We ran ωB97M-V/SMD//B3LYP-D4 with 12 explicit outer waters and a learned potential's vibrations on the aqueous conversion of [RuO(OH)4] (square pyramidal, singlet) to [RuO2(OH)2(H2O)] (trigonal bipyramidal, triplet) (any H2O consumed or released counted as liquid water) (remark: not checked against measurements; unsure by about 10 kJ/mol; a structure keeps a stray imaginary mode) and found that its ΔG° at 25 °C is 9.0 kJ/mol.

We ran r²SCAN on a palladium substitutional on aluminum in aluminum nitride (spin magnetic moments of 1 and 2 μB in charge states +2 and +1, respectively) (remark: one charge would lose its carrier to a band; such values missed their lab check) and found that its emission FWHM at 0 K for electron capture in charge state +2 is 0.47 eV.

When substitutional Sc at a site 1.2 Å below the Rh(110) surface is calculated with BEEF-vdW on rescaled rev-vdW-DF2 geometries (remark: the same calculation in rev-vdW-DF2 missed its lab check on pure metals; reference state: run without spin, though it may be magnetic), the segregation energy relative to the equivalent site 5.2 Å below the surface (negative if this site is favored) is -0.29 eV.

We ran HSE on tetragonal (P42/nmc) ZrO2:Sc,H with Sc at a cation-site fraction of 3.12% and H at an anion-site fraction of 1.56% (σ = 0, single SQS configuration, Zr31ScO63H) (remark: the same calculation in r2SCAN+rVV10 missed its lab check) and found that its average low-frequency dielectric constant at constant strain is 50.9, its lowest principal static κ at fixed strain is 18.6, its middle eigenvalue of the static dielectric tensor at fixed strain is 66.6 and its largest eigenvalue of the static dielectric tensor at fixed strain is 67.5.

When the SiF3-NHSiF3 + HF reaction in water (Si–N bond breaking, silicon nitride cluster model) (1 M etchant, 3 more waters treated explicitly, associative channel) is calculated with PBE0-D3(BJ)/SMD//B3LYP-D4 (remark: this method missed its lab check; ωB97M-V's Si-N barriers are far below those from measured etch rates), the Gibbs free energy barrier at 25 °C (largest rise from the reactants or any preceding minimum) is 37.0 kJ/mol and the common logarithm of the transition-state theory (TST) rate per bond per second in 1 molar etchant at 25 °C is 6.3.

When an ordered monolayer of the carboxylic acid C9H18O2 (R-COOH → RCOO* + H*, R = octyl, H* on a surface anion) on clean wurtzite ZnO(10-10) is calculated with BEEF-vdW on rev-vdW-DF2 geometries (remark: not checked against measurements; a small difference, which magnifies errors), the reaction energy per additional molecule as coverage goes from 2.98 to 3.98 nm⁻² (negative if favourable) is -1.7 eV and the reaction energy per additional molecule as coverage goes from 3.98 to 4.47 nm⁻² (negative if favourable) is -1.5 eV.

We ran HSE06 ΔSCF on r2SCAN geometries on a Ga atom (with a share of the trapped electrons; neighbours O at 1.91, 1.92 and 1.96 Å; nearest metal In at 2.80 Å; 1.59 Å from the defect) at an O vacancy with one H 3.3 Å away (charge -1; as H on metal; the missing O was bonded to 2 Ga and 1 Zn; the metals nearest to the vacant site are Ga at 1.6 Å, In at 2.0 Å, Ga at 2.2 Å, Zn at 3.3 Å and In at 3.7 Å) in amorphous InGaZnO_x (In/Ga/Zn molar ratio 10/1/1) (remark: not checked against measurements; a learned potential made the glass; it may ionize in a larger cell; metals trap two of the electrons, and in HSE06 such forms are almost never as stable as charge +1; includes a lasting rearrangement of the glass; without the cell's charged background, about 0.2 eV higher per unit of positive charge) and found that its Ga 2p core-level binding energy shift relative to the Ga average in the defect-free film is -0.71 eV.

We ran r2SCAN + T-matrix and Boltzmann transport on a palladium substitutional on silicon in 4H-silicon carbide [P63mc] (polytype 4H, site Si_h, q = +2, carrier scattering excluded, direction-averaged) (remark: this method missed its lab check on dopants that give free carriers; the defect's scattering is probably a little low; rough, as it's largely extrapolated to long waves) and found that its κ_lat(300 K) at a defect concentration of 1×10²¹ cm⁻³ is 55.9 W m⁻¹ K⁻¹.

When the cleavage of the Al–N bond by aqueous HF2⁻ in the Al(OH)F(H2O)-NHAl(OH)2(H2O) cluster model of AlN (1 M etchant, 3 more waters treated explicitly, bond from the metal to the incoming group forms first) is calculated with PBE0-D3(BJ)/SMD//B3LYP-D4 (remark: this method missed its lab check; includes the metal's uptake of water; the metal may hold too few waters; forms with a further bridge, which can be much lower, were left out), the ΔG of the reactant complex vs. separated reactants (25 °C) is -14.3 kJ/mol, the Gibbs free energy of the first transition state (Al-F bond formation and H transfer) relative to the separated reactants at 25 °C is 11.3 kJ/mol, the ΔG for forming the first intermediate, with the bond unbroken and a new non-water ligand on the metal, from the separate reactants at 25 °C is -37.3 kJ/mol, the Gibbs energy at 25 °C of the second transition state, where the aluminum–fluorine bond forms, referenced to infinitely separated reactants is -6.5 kJ/mol, the relative Gibbs energy ΔG of INT2 (bond uncleaved, incoming non-water group bound to the metal, 25 °C, separated reactants as zero) is -55.5 kJ/mol and the product-complex free energy at 25 °C, referenced to the free reactants is -80.6 kJ/mol.

We ran r2SCAN+rVV10 on the band of the Si-O stretch of O bonded to B and Si (mixed with the B-O stretch of OH bonded to B and Hf; one mode per cell) at the reacting site after the step B-O-H* + HfCl4 → B-O-HfCl3* + HCl (earlier: BCl3 binds at O-H and loses Cl as HCl, then H2O replaces the grafted group's Cl with OH, releasing HCl (twice)) on α-cristobalite SiO2(101) with 4.9 single silanols per nm² (1.6 nm² cell) (remark: such values missed their lab check in r2SCAN+rVV10; the product may have lower forms) and found that its harmonic frequency ω is 1066 cm⁻¹ and its ν̃_harm with H replaced by ²H is 1056 cm⁻¹.

We ran PBEsol (partly with r2SCAN force constants) + T-matrix and Boltzmann transport on the titanium interstitial in gallium arsenide (q = +1, S = 3/2, without phonon–carrier scattering, n_def = 1×10²⁰ cm⁻³) (remark: the same calculation in r2SCAN missed its lab check on dopants that give free carriers; the defect's scattering is probably a little low; leaves out scattering by the defect's spin or reorientation) and found that its average phonon-defect scattering rate at 0.5 THz due to force-constant changes only is 0.018 ns⁻¹, its average phonon-defect scattering rate at 1 THz due to force-constant changes only is 0.38 ns⁻¹, its average phonon-defect scattering rate at 1.5 THz due to force-constant changes only is 6.9 ns⁻¹, its average phonon-defect scattering rate at 2 THz due to force-constant changes only is 62 ns⁻¹, its average phonon-defect scattering rate at 3 THz due to force-constant changes only is 73 ns⁻¹ and its average phonon-defect scattering rate at 4 THz due to force-constant changes only is 57 ns⁻¹.

When InAlP2 in the P-4m2 structure with 6.25% substitution of In by Be (6.8×10²⁰ cm⁻³) (non-SOC calculation, ordered alloy host at its undoped r2SCAN lattice constants, periodic neutral impurity array) is calculated with HSE06 on r2SCAN geometries (remark: not checked against measurements), the rms hole–impurity matrix element times supercell volume at momentum transfer 0.55 Å⁻¹, 0.19 eV from the band edge is 23 eV Å³.

When Mo interstitial in a-TiSi2O6 (mean over the most stable site of each cell) is calculated with DD-PBE0 on r2SCAN geometries (remark: not checked against measurements; a learned potential made the glass; charge or spin leaves the guest in some cells; an electronic state is unsure; this method may prefer other sites), the (0/+) thermodynamic transition level above the valence band edge is 4.96 eV.

When a palladium substitutional on zirconium in m-zirconia (charge -1, spin 1/2, about C1 symmetry, nucleus: O with 1 Pd at 1.97 Å and 2 Zr at 2.06 to 2.09 Å, 1.97 Å from the atom with the most spin) is calculated with HSE, the site-projected net spin of p character (PAW sphere) is 0.013 electrons.

We ran RPBE on a Si dangling bond (backed by two O and one Si) near the interface of SiO2 on Si(110) (1.4 Å into the amorphous SiO2 from interface 1, total charge 0, reaction: Si-F + H2O → Si-OH + HF) (remark: one path at one site in one model; the products have a lower arrangement; not checked against measurements) and found that its energy of the final configuration relative to an isolated uncharged passivated centre and one H2O molecule in vacuum is 1.53 eV.

When Cr on Mg's site in MgZnSe2 [P-4m2] (an ordered alloy) is calculated with r2SCAN+rVV10, the Q_Bader(Cr), q = +2 is 1.29 e, the Q_Bader(Cr), q = +1 is 1.25 e, the Q_Bader(Cr), q = 0 is 1.12 e and the Q_Bader(Cr), q = -1 is 0.80 e.